First-principles data

compound, space group, system, method, result
rhombohedral LaScAl2O6, R32, -, SevenNet-0 (machine-learned potential), formation energy -3.23 eV per atom
Nb4AsP3, Pmm2, +1.5% uniaxial strain along [010], PBEsol, "energy relative to the unstrained cell 2.544 meV/atom; uniaxial stress, positive in tension 3.514 GPa"